First-principles data

With MS2, we obtain for ZnIr2Ga (space group Fm-3m) (using the ZnCo2Ga cell parameters) an electronic density of states near the Fermi level (within about 0.2 eV) of 0.184 states/eV per atom and a mean Fermi speed of 11.82 10⁵ m/s.